Relaxed structures from a DFT study of interstitial H near the interface of amorphous Al2O3 on β-Ga2O3(-201)

They can include metastable forms and reference structures, such as a clean host or a free molecule. Learned potentials proposed many of the starting structures, and made any amorphous part.

A periodic cell (Al48Ga60HO162, charge +1), relaxed in r2SCAN:
271
Lattice="10.5862 0 0 0.3246 10.5813 0 0 0 25.3893" pbc="T T T"
Al 0.418 9.927 0.037
Ga 3.619 6.661 0.223
Ga 5.893 8.692 0.165
Ga 9.836 2.256 0.361
Ga 7.781 0.152 0.456
Ga 1.657 4.206 0.494
O 3.341 4.856 0.809
O 5.385 6.946 0.794
O 7.592 9.048 0.992
O 0.944 2.636 1.089
O 0.367 5.483 1.101
O 4.713 9.954 1.127
O 9.552 0.465 1.169
O 6.159 4.027 1.186
O 8.354 6.123 1.169
O 6.62 1.445 1.274
O 3.839 1.913 1.258
O 2.557 7.701 1.279
O 10.453 8.488 1.306
O 1.807 10.423 1.31
O 8.754 3.395 1.388
Ga 6.413 5.888 2.026
Ga 4.307 3.77 2.101
Ga 8.662 8.017 2.199
Ga 3.169 9.268 2.188
Ga 2.044 1.592 2.253
Ga 1.007 7.183 2.258
Ga 5.028 0.796 2.445
Ga 7.236 2.904 2.512
Ga 9.346 4.947 2.507
Ga 10.814 10.107 2.636
O 2.722 3.221 3.146
O 4.906 5.31 3.134
O 7.085 7.362 3.14
O 3.284 0.383 3.312
O 5.475 2.521 3.348
O 9.87 6.716 3.266
O 7.643 4.633 3.375
O 2.05 6.029 3.425
O 4.262 8.182 3.416
O 1.466 8.83 3.409
O 9.226 9.447 3.441
O 0.598 1.068 3.488
O 6.441 10.244 3.489
O 8.31 1.757 3.588
O 10.499 3.915 3.561
Ga 3.759 6.494 3.972
Ga 5.96 8.531 4.023
Ga 1.632 4.36 4.08
Ga 7.769 0.099 4.163
Ga 9.988 2.257 4.162
Ga 9.76 6.878 5.148
Ga 3.197 0.516 5.176
Ga 5.381 2.642 5.213
Ga 7.564 4.763 5.23
Ga 1.386 8.951 5.257
O 4.907 0.945 5.712
O 7.085 3.069 5.75
O 9.276 5.198 5.724
O 0.861 7.271 5.736
O 3.076 9.421 5.747
O 4.227 3.845 5.932
O 1.496 4.486 5.937
O 6.412 5.966 5.938
O 3.669 6.603 5.869
O 8.612 8.059 5.94
O 5.867 8.707 5.897
O 7.692 0.256 5.997
O 2.065 1.721 5.954
O 9.876 2.388 6.002
O 10.797 10.17 5.969
Ga 4.863 5.38 6.942
Ga 4.11 8.349 6.949
Ga 0.514 1.133 6.984
Ga 8.119 2.025 7.023
Ga 2.691 3.252 6.973
Ga 10.302 4.141 6.994
Ga 1.912 6.232 6.963
Ga 7.063 7.488 6.958
Ga 9.244 9.588 6.984
Ga 6.268 10.479 6.982
O 9.336 0.773 8
O 6.561 1.44 8.004
O 0.939 2.898 7.989
O 8.746 3.571 8.012
O 3.127 5.019 7.981
O 0.364 5.659 8
O 5.298 7.121 7.972
O 2.542 7.777 7.954
O 7.479 9.225 7.987
O 4.73 9.887 7.976
O 1.564 0.063 8.201
O 3.746 2.188 8.192
O 5.913 4.317 8.198
O 8.103 6.42 8.202
O 10.291 8.523 8.203
Ga 3.259 0.506 8.756
Ga 5.423 2.645 8.786
Ga 7.594 4.761 8.801
Ga 9.795 6.851 8.782
Ga 1.401 8.963 8.764
Ga 0.839 3.036 9.849
Ga 5.223 7.244 9.839
Ga 9.243 0.906 9.857
Ga 3.037 5.14 9.851
Ga 7.396 9.358 9.851
O 0.357 1.349 10.399
O 2.541 3.459 10.397
O 4.727 5.578 10.431
O 6.913 7.678 10.416
O 9.089 9.802 10.408
O 3.168 0.637 10.613
O 8.086 2.111 10.614
O 5.341 2.769 10.646
O 10.264 4.234 10.61
O 1.882 6.336 10.63
O 9.714 6.991 10.644
O 4.06 8.439 10.598
O 1.303 9.092 10.621
O 6.237 10.572 10.593
O 7.516 4.89 10.666
Ga 1.405 0.277 11.617
Ga 6.534 1.525 11.628
Ga 8.719 3.651 11.638
Ga 0.318 5.759 11.644
Ga 2.514 7.866 11.627
Ga 4.699 9.981 11.602
Ga 3.587 2.404 11.653
Ga 5.758 4.524 11.709
Ga 7.946 6.631 11.7
Ga 10.137 8.736 11.654
O 2.042 1.802 12.633
O 2.942 9.609 12.643
O 10.763 10.282 12.629
O 4.792 1.165 12.698
O 6.991 3.282 12.724
O 4.186 3.948 12.657
O 9.187 5.418 12.743
O 6.386 6.063 12.707
O 0.764 7.522 12.736
O 8.586 8.172 12.659
O 7.573 0.445 12.822
O 9.771 2.578 12.813
O 1.358 4.685 12.832
O 5.74 8.915 12.822
O 3.521 6.847 12.929
Ga 9.265 0.903 13.336
Ga 0.878 3.006 13.365
Ga 3.031 5.148 13.434
Ga 5.218 7.274 13.449
Ga 7.425 9.356 13.408
Al 2.898 9.735 14.402
Al 4.761 1.201 14.498
Al 6.977 3.342 14.527
Al 0.682 7.611 14.531
Al 9.228 5.482 14.553
O 4.543 10.145 14.935
O 6.383 1.725 14.998
O 8.635 3.874 15.025
O 1.403 0.25 15.127
O 0.277 5.965 15.088
O 2.269 8.232 15.117
O 9.185 0.975 15.181
O 0.819 2.94 15.202
O 5.746 4.499 15.169
O 3.61 2.309 15.319
O 2.965 5.06 15.251
O 8.096 6.657 15.292
O 5.417 7.362 15.303
O 10.118 8.722 15.305
O 7.363 9.443 15.26
Al 6.497 6.027 15.862
Al 1.955 1.752 15.975
Al 10.661 10.342 16.039
Al 4.14 3.896 16.066
Al 7.367 0.725 16.247
Al 9.695 2.736 16.186
Al 5.663 9.043 16.157
Al 8.555 8.24 16.28
Al 1.423 5.126 16.399
Al 2.444 8.305 16.903
O 8.021 2.319 16.994
O 5.747 0.118 17.051
O 0.203 1.372 17.094
O 8.953 10.034 17.126
O 10.524 4.195 17.158
O 1.606 6.779 17.331
O 4.033 9.053 17.259
O 2.649 4.126 17.397
O 6.966 5.267 17.369
O 6.824 8.096 17.369
O 1.146 9.459 17.423
O 2.727 1.054 17.519
O 5.105 3.563 17.632
O 9.372 7.212 17.687
Al 4.216 0.16 17.908
Al 7.023 3.398 18.088
Al 1.217 0.455 18.216
Al 8.227 5.969 18.34
Al 0.412 7.393 18.624
Al 3.808 4.12 18.697
Al 9.087 9.981 18.837
Al 10.247 4.149 18.879
O 8.515 4.303 18.967
Al 6.597 8.214 19.126
O 6.659 2.134 19.282
O 10.718 5.801 19.561
O 4.406 0.461 19.668
O 9.001 0.931 19.732
H 8.127 1.474 19.674
O 4.089 5.582 19.671
O 7.482 6.766 19.742
O 1.997 7.949 19.657
O 4.894 8.347 19.73
O 10.172 8.807 19.741
O 7.685 9.45 19.794
O 1.005 0.24 19.894
O 0.443 2.936 19.884
O 3.475 2.966 20.01
Al 3.538 7.203 20.114
Al 5.255 2.146 20.312
Al 1.933 3.099 20.834
Al 1.172 9.191 20.831
Al 4.394 9.749 20.793
Al 10.462 1.377 20.893
O 5.755 3.797 21.084
Al 8.855 9.458 21.241
Al 0.278 5.814 21.317
Al 4.925 5.336 21.382
Al 7.905 6.42 21.427
O 1.623 4.681 21.701
O 2.847 9.497 21.735
O 9.196 5.214 21.848
O 3.995 6.913 21.805
O 10.45 10.255 21.845
O 1.495 1.837 21.95
O 5.335 1.527 22.015
O 0.758 7.387 21.965
O 6.315 6.282 22.089
O 8.585 7.93 22.076
O 5.492 9.348 22.104
O 9.399 2.205 22.214
O 7.713 0.001 22.375
Al 6.047 0.125 22.806
Al 5.543 3.194 22.825
O 4.223 4.474 22.849
Al 8.832 3.732 22.921
Al 5.402 7.67 22.853
Al 2.574 4.771 23.223
Al 9.182 0.681 23.269
Al 3.042 9.431 23.548
O 7.152 3.731 23.551
Al 1.681 1.727 23.684
Al 0.903 7.388 23.717
Al 8.544 8.2 23.864
O 6.818 7.953 24.037
O 3.001 0.547 24.102
O 1.999 3.403 24.174
O 2.113 6.167 24.208
O 4.189 8.181 24.19
O 1.456 8.973 24.223
O 0.175 1.022 24.335
O 9.826 6.99 24.294
O 5.226 2.431 24.447
O 9.736 4.101 24.413
O 9.371 9.7 24.385
O 6.124 10.506 24.541
O 8.21 1.651 24.672
Al 4.425 0.986 25.174
Al 6.778 2.886 25.194
Al 9.558 5.591 25.337

A periodic cell (Al48Ga60HO162, net moment 1 μB), relaxed in r2SCAN:
271
Lattice="10.5862 0 0 0.3246 10.5813 0 0 0 25.3893" pbc="T T T"
Al 0.438 9.928 0.017
Ga 5.939 8.672 0.131
Ga 3.659 6.642 0.232
Ga 9.857 2.242 0.328
Ga 7.798 0.142 0.408
Ga 1.684 4.203 0.478
O 3.373 4.838 0.802
O 5.428 6.932 0.772
O 7.612 9.049 0.981
O 9.57 0.457 1.139
O 0.967 2.627 1.056
O 0.394 5.486 1.066
O 8.38 6.117 1.147
O 4.752 9.95 1.083
O 6.643 1.438 1.238
O 3.871 1.9 1.232
O 6.187 4.016 1.158
O 2.585 7.695 1.263
O 10.476 8.488 1.284
O 1.829 10.42 1.293
O 8.776 3.381 1.358
Ga 6.442 5.875 2.019
Ga 4.333 3.754 2.091
Ga 2.063 1.585 2.231
Ga 1.028 7.183 2.249
Ga 8.681 8.016 2.18
Ga 3.196 9.266 2.168
Ga 5.05 0.787 2.425
Ga 7.259 2.893 2.486
Ga 9.367 4.941 2.482
Ga 10.829 10.105 2.618
O 2.739 3.21 3.131
O 4.927 5.303 3.12
O 7.108 7.357 3.13
O 9.889 6.713 3.247
O 3.304 0.372 3.29
O 5.496 2.514 3.328
O 7.66 4.627 3.352
O 2.069 6.023 3.413
O 4.281 8.177 3.4
O 1.481 8.826 3.394
O 9.244 9.444 3.429
O 0.613 1.066 3.471
O 10.516 3.911 3.544
O 6.455 10.24 3.481
O 8.326 1.752 3.575
Ga 3.779 6.488 3.967
Ga 5.979 8.524 4.018
Ga 1.65 4.353 4.072
Ga 7.785 0.094 4.157
Ga 10.003 2.254 4.157
Ga 9.757 6.88 5.132
Ga 3.196 0.516 5.159
Ga 5.381 2.644 5.197
Ga 7.563 4.765 5.211
Ga 1.383 8.952 5.244
O 4.903 0.949 5.708
O 7.082 3.074 5.745
O 9.273 5.2 5.719
O 0.857 7.273 5.735
O 3.072 9.425 5.746
O 4.225 3.842 5.933
O 1.492 4.485 5.935
O 6.412 5.965 5.938
O 3.667 6.605 5.87
O 8.612 8.058 5.942
O 5.865 8.71 5.898
O 7.691 0.258 5.995
O 2.063 1.716 5.957
O 9.873 2.387 5.999
O 10.796 10.167 5.973
Ga 4.859 5.381 6.94
Ga 4.104 8.351 6.947
Ga 0.51 1.132 6.984
Ga 8.112 2.026 7.018
Ga 2.685 3.251 6.971
Ga 10.296 4.143 6.991
Ga 1.906 6.233 6.961
Ga 7.06 7.488 6.956
Ga 9.241 9.586 6.984
Ga 6.261 10.481 6.978
O 9.328 0.774 8.007
O 6.555 1.441 8.012
O 0.928 2.898 7.997
O 8.741 3.57 8.021
O 3.116 5.02 7.987
O 0.359 5.657 8.013
O 5.29 7.124 7.977
O 2.537 7.776 7.968
O 7.472 9.228 7.992
O 4.724 9.889 7.987
O 1.546 0.068 8.226
O 3.728 2.194 8.212
O 5.899 4.325 8.213
O 8.091 6.429 8.221
O 10.277 8.528 8.23
Ga 3.248 0.508 8.763
Ga 5.412 2.648 8.787
Ga 7.585 4.763 8.804
Ga 9.788 6.849 8.795
Ga 1.393 8.96 8.778
Ga 5.192 7.256 9.84
Ga 7.373 9.362 9.849
Ga 9.221 0.91 9.858
Ga 0.809 3.045 9.851
Ga 3 5.155 9.852
O 0.324 1.364 10.436
O 2.505 3.476 10.424
O 6.877 7.692 10.446
O 9.057 9.815 10.441
O 4.688 5.594 10.451
O 3.139 0.645 10.634
O 8.068 2.111 10.645
O 10.239 4.238 10.644
O 4.028 8.442 10.628
O 1.277 9.097 10.648
O 6.215 10.57 10.621
O 5.315 2.777 10.659
O 7.489 4.897 10.681
O 1.85 6.339 10.676
O 9.685 6.992 10.671
Ga 1.38 0.282 11.634
Ga 6.507 1.53 11.632
Ga 4.665 9.986 11.614
Ga 3.553 2.416 11.658
Ga 8.69 3.659 11.653
Ga 5.721 4.534 11.705
Ga 0.282 5.765 11.68
Ga 7.914 6.633 11.711
Ga 2.479 7.875 11.66
Ga 10.11 8.737 11.668
O 4.761 1.176 12.709
O 2.017 1.806 12.672
O 6.955 3.3 12.74
O 4.157 3.954 12.684
O 6.353 6.066 12.729
O 8.557 8.171 12.688
O 2.908 9.622 12.687
O 10.74 10.281 12.662
O 9.141 5.417 12.785
O 0.711 7.538 12.79
O 7.536 0.465 12.865
O 9.727 2.598 12.866
O 1.312 4.691 12.88
O 5.689 8.931 12.861
O 3.48 6.859 12.964
Ga 9.245 0.907 13.339
Ga 0.845 3.006 13.393
Ga 2.992 5.157 13.448
Ga 7.387 9.356 13.398
Ga 5.183 7.276 13.46
Al 2.833 9.749 14.448
Al 4.708 1.228 14.491
Al 6.914 3.386 14.523
Al 9.166 5.501 14.595
Al 0.596 7.647 14.589
O 6.326 1.765 15.013
O 4.49 10.188 14.991
O 8.564 3.881 15.101
O 0.213 5.983 15.131
O 1.338 0.259 15.193
O 9.128 0.997 15.199
O 0.767 2.914 15.245
O 5.697 4.533 15.207
O 2.201 8.245 15.159
O 3.575 2.334 15.334
O 2.911 5.07 15.268
O 8.044 6.684 15.331
O 5.366 7.383 15.321
O 7.291 9.502 15.255
O 10.027 8.761 15.406
Al 6.458 6.068 15.904
Al 1.942 1.751 15.983
Al 7.374 0.671 16.064
Al 4.096 3.921 16.08
Al 9.665 2.744 16.213
Al 5.613 9.051 16.166
Al 10.542 10.354 16.176
Al 1.379 5.153 16.433
Al 8.495 8.296 16.417
Al 2.392 8.288 16.951
O 7.98 2.239 17.095
O 5.752 0.12 17.154
O 0.103 1.354 17.205
O 10.486 4.181 17.193
O 8.752 10.192 17.228
O 3.993 9.054 17.267
O 2.643 4.138 17.411
O 6.931 5.266 17.4
O 1.547 6.772 17.357
O 6.788 8.094 17.356
O 2.681 1.054 17.524
O 1.092 9.434 17.457
O 5.098 3.537 17.657
O 9.337 7.197 17.703
Al 4.154 0.141 17.919
Al 6.971 3.422 18.09
Al 1.2 0.394 18.245
Al 8.213 5.966 18.358
Al 7.639 0.538 18.717
H 9.675 1.285 18.746
Al 3.799 4.113 18.707
Al 0.346 7.435 18.677
Al 10.225 4.146 18.924
O 8.467 4.277 18.988
Al 6.643 8.284 19.121
O 6.57 1.936 19.177
O 9.176 1.062 19.557
O 4.145 5.563 19.648
O 10.714 5.777 19.567
O 2.097 7.938 19.624
O 4.358 0.441 19.675
O 7.505 6.83 19.735
O 4.935 8.347 19.709
O 7.61 9.653 19.721
O 1.117 0.208 19.924
O 0.481 2.932 19.878
O 10.27 8.604 19.913
O 3.478 2.946 20
Al 3.603 7.184 20.098
Al 5.182 2.087 20.299
Al 1.949 3.107 20.844
Al 1.215 9.126 20.828
Al 4.398 9.712 20.803
Al 10.548 1.344 20.91
O 5.795 3.729 20.979
Al 8.998 9.424 20.969
Al 4.991 5.297 21.34
Al 0.317 5.83 21.319
Al 7.956 6.44 21.409
O 1.662 4.683 21.692
O 9.231 5.218 21.829
O 4.064 6.874 21.783
O 2.884 9.457 21.758
O 10.5 10.287 21.797
O 5.368 1.482 21.983
O 1.548 1.837 21.953
O 0.864 7.354 22
O 8.615 7.967 21.989
O 6.372 6.229 22.07
O 5.54 9.311 22.072
O 9.45 2.203 22.183
O 8.11 10.557 22.24
Al 6.138 0.073 22.742
Al 5.592 3.143 22.782
O 4.265 4.409 22.767
Al 5.454 7.64 22.832
Al 8.871 3.722 22.892
Al 9.208 0.649 23.197
Al 2.633 4.76 23.206
O 7.181 3.708 23.494
Al 3.083 9.415 23.561
Al 1.723 1.717 23.69
Al 0.962 7.367 23.741
Al 8.596 8.219 23.762
O 6.878 7.933 23.997
O 3.046 0.534 24.093
O 2.047 3.398 24.157
O 2.185 6.149 24.207
O 4.247 8.17 24.17
O 1.496 8.962 24.232
O 0.208 1.009 24.308
O 9.857 6.993 24.252
O 9.397 9.703 24.343
O 5.264 2.416 24.412
O 9.757 4.108 24.384
O 6.196 10.493 24.488
O 8.237 1.643 24.627
Al 4.484 0.963 25.152
Al 6.812 2.877 25.167
Al 9.579 5.6 25.308

A periodic cell (Al48Ga60HO162, charge -1), relaxed in r2SCAN:
271
Lattice="10.5862 0 0 0.3246 10.5813 0 0 0 25.3893" pbc="T T T"
Al 0.495 9.93 0.017
Ga 5.991 8.681 0.142
Ga 3.702 6.653 0.21
Ga 9.908 2.259 0.332
Ga 7.855 0.14 0.417
Ga 1.713 4.24 0.41
O 3.396 4.854 0.832
O 5.47 6.934 0.8
O 1.009 2.68 1.082
O 0.419 5.512 1.075
O 7.626 9.08 1.058
O 4.789 9.951 1.118
O 9.624 0.466 1.175
O 3.901 1.908 1.242
O 6.224 4.014 1.169
O 8.407 6.125 1.164
O 6.678 1.425 1.279
O 2.634 7.682 1.29
O 10.509 8.486 1.315
O 1.875 10.421 1.31
O 8.828 3.377 1.409
Ga 6.474 5.872 2.028
Ga 4.356 3.755 2.087
Ga 2.097 1.599 2.221
Ga 1.058 7.176 2.24
Ga 8.712 8.016 2.188
Ga 3.233 9.269 2.169
Ga 5.089 0.785 2.425
Ga 7.288 2.887 2.488
Ga 9.398 4.937 2.477
Ga 10.862 10.104 2.62
O 4.955 5.299 3.141
O 2.783 3.199 3.173
O 7.141 7.35 3.166
O 3.331 0.38 3.299
O 5.518 2.518 3.338
O 9.908 6.708 3.261
O 7.68 4.631 3.36
O 2.086 6.023 3.43
O 4.305 8.18 3.421
O 1.507 8.827 3.408
O 0.649 1.07 3.483
O 9.282 9.439 3.461
O 6.471 10.246 3.52
O 8.345 1.754 3.602
O 10.536 3.919 3.569
Ga 3.797 6.489 3.959
Ga 6.004 8.525 4.022
Ga 10.029 2.253 4.15
Ga 1.674 4.349 4.069
Ga 7.813 0.09 4.159
Ga 9.749 6.886 5.131
Ga 3.188 0.525 5.154
Ga 5.372 2.649 5.195
Ga 7.556 4.771 5.209
Ga 1.379 8.958 5.248
O 4.891 0.958 5.715
O 7.072 3.081 5.743
O 9.264 5.208 5.721
O 0.847 7.28 5.735
O 3.067 9.433 5.748
O 4.215 3.844 5.936
O 1.49 4.488 5.931
O 6.403 5.966 5.943
O 3.664 6.606 5.864
O 8.6 8.059 5.946
O 5.86 8.709 5.902
O 7.685 0.257 5.996
O 2.053 1.719 5.959
O 9.87 2.388 5.994
O 10.787 10.169 5.978
Ga 4.845 5.384 6.946
Ga 4.093 8.352 6.943
Ga 0.498 1.136 6.992
Ga 8.101 2.025 7.008
Ga 2.671 3.253 6.977
Ga 10.284 4.143 6.983
Ga 1.893 6.234 6.952
Ga 7.046 7.491 6.968
Ga 9.228 9.59 6.993
Ga 6.249 10.481 6.973
O 9.309 0.777 8.001
O 6.538 1.444 7.996
O 0.907 2.902 7.991
O 8.721 3.573 7.999
O 3.095 5.023 7.98
O 0.342 5.663 7.996
O 5.268 7.126 7.977
O 2.519 7.78 7.952
O 7.451 9.231 7.993
O 4.708 9.891 7.98
O 1.54 0.058 8.207
O 3.717 2.183 8.193
O 5.886 4.315 8.195
O 8.082 6.419 8.204
O 10.268 8.519 8.211
Ga 3.232 0.505 8.769
Ga 5.395 2.643 8.784
Ga 7.568 4.759 8.799
Ga 9.771 6.847 8.795
Ga 1.377 8.959 8.78
Ga 9.169 0.916 9.861
Ga 0.756 3.055 9.857
Ga 2.945 5.159 9.851
Ga 5.141 7.263 9.852
Ga 7.322 9.369 9.862
O 0.286 1.358 10.389
O 2.466 3.468 10.382
O 4.641 5.588 10.41
O 6.84 7.685 10.41
O 9.019 9.81 10.406
O 3.094 0.644 10.622
O 7.996 2.118 10.6
O 5.261 2.768 10.636
O 10.164 4.258 10.584
O 1.792 6.349 10.647
O 3.968 8.446 10.616
O 1.234 9.102 10.628
O 6.147 10.572 10.607
O 7.434 4.898 10.654
O 9.639 7.004 10.652
Ga 1.325 0.293 11.628
Ga 6.444 1.534 11.642
Ga 8.631 3.665 11.641
Ga 4.608 9.985 11.644
Ga 3.495 2.41 11.656
Ga 5.665 4.534 11.684
Ga 0.21 5.774 11.678
Ga 7.852 6.637 11.719
Ga 2.418 7.876 11.677
Ga 10.059 8.739 11.668
O 1.945 1.827 12.639
O 4.103 3.955 12.638
O 10.682 10.291 12.623
O 4.687 1.179 12.716
O 6.885 3.29 12.697
O 9.072 5.416 12.749
O 6.276 6.072 12.679
O 8.492 8.185 12.659
O 2.846 9.629 12.667
O 7.483 0.439 12.814
O 9.679 2.563 12.776
O 1.246 4.656 12.787
O 0.671 7.553 12.766
O 5.643 8.893 12.832
O 3.425 6.832 12.955
Ga 9.18 0.898 13.328
Ga 0.763 3.009 13.418
Ga 2.902 5.126 13.403
Ga 7.321 9.352 13.421
Ga 5.126 7.252 13.5
Al 2.757 9.79 14.439
Al 4.615 1.245 14.536
Al 6.867 3.385 14.494
Al 9.124 5.494 14.607
Al 0.541 7.636 14.608
O 4.424 10.175 14.935
O 6.26 1.769 14.965
O 8.506 3.843 14.988
O 10.722 6.011 15.078
O 1.296 0.302 15.191
O 9.043 0.952 15.162
O 0.586 2.872 15.211
O 5.744 4.584 15.208
O 2.845 4.859 15.169
O 2.149 8.282 15.152
O 7.988 6.68 15.338
O 5.3 7.386 15.333
O 7.221 9.49 15.256
O 9.977 8.772 15.396
O 3.537 2.355 15.45
Al 7.23 0.646 16.123
Al 1.785 1.826 16.085
Al 9.5 2.612 16.108
Al 4.275 3.965 16.078
Al 6.431 6.139 16.062
Al 5.525 9.068 16.177
Al 10.482 10.358 16.189
Al 8.47 8.262 16.425
Al 1.969 5.33 16.681
O 7.9 2.161 17.022
H 9.803 3.937 17.037
Al 2.339 8.437 16.958
O 5.628 0.134 17.061
O 10.622 1.383 17.146
O 8.701 10.159 17.227
O 3.685 5.173 17.306
O 1.533 6.924 17.345
O 6.716 8.022 17.328
O 3.943 9.123 17.28
O 6.981 5.207 17.47
O 1.015 9.512 17.475
O 2.56 1.095 17.593
O 5.225 3.291 17.722
O 1.411 4.03 17.696
O 9.314 7.169 17.705
Al 4.076 0.225 17.922
Al 7.08 3.327 18.13
Al 1.03 0.481 18.325
Al 8.325 5.839 18.43
Al 10.476 3.979 18.641
Al 4.095 4.247 18.722
Al 0.326 7.403 18.683
Al 7.839 0.477 18.827
O 8.635 4.151 18.956
Al 6.662 8.204 19.118
O 6.746 1.859 19.265
O 10.68 5.729 19.483
O 4.393 0.463 19.675
O 7.538 6.749 19.742
O 2.164 7.864 19.688
O 4.973 8.335 19.749
O 7.589 9.567 19.707
O 0.483 2.768 19.846
O 4.358 5.589 19.814
O 9.209 0.613 19.879
O 3.568 3.01 19.919
O 10.341 8.552 19.934
O 1.219 0.127 19.974
Al 3.677 7.168 20.192
Al 5.27 2.072 20.269
Al 1.999 3.049 20.718
Al 1.283 9.071 20.844
Al 4.453 9.724 20.802
Al 10.575 1.262 20.899
Al 9.103 9.573 20.869
O 5.885 3.707 21.02
Al 0.354 5.77 21.226
Al 5.114 5.297 21.429
Al 8.042 6.48 21.416
O 1.714 4.635 21.608
O 9.283 5.219 21.85
O 2.958 9.416 21.787
O 1.661 1.833 21.924
O 4.134 6.869 21.901
O 8.681 8.025 21.944
O 10.642 10.219 21.937
O 5.41 1.462 21.986
O 0.916 7.26 21.991
O 6.476 6.248 22.137
O 5.574 9.319 22.109
O 9.543 2.189 22.249
O 8.176 10.543 22.323
Al 6.194 0.069 22.756
Al 5.644 3.108 22.778
O 4.333 4.391 22.81
Al 8.931 3.72 22.888
Al 5.527 7.653 22.86
Al 2.67 4.745 23.127
Al 9.303 0.626 23.207
O 7.234 3.688 23.509
Al 1.777 1.713 23.645
Al 3.133 9.398 23.569
Al 0.998 7.338 23.714
Al 8.658 8.283 23.687
O 6.954 7.969 24.026
O 3.083 0.521 24.113
O 2.079 3.402 24.133
O 2.214 6.102 24.214
O 4.306 8.17 24.236
O 9.888 7.029 24.254
O 1.55 8.921 24.26
O 0.281 1.015 24.352
O 5.311 2.406 24.428
O 9.785 4.123 24.421
O 9.443 9.719 24.414
O 6.238 10.496 24.519
O 8.29 1.66 24.688
Al 4.518 0.965 25.151
Al 6.86 2.876 25.159
Al 9.604 5.643 25.299
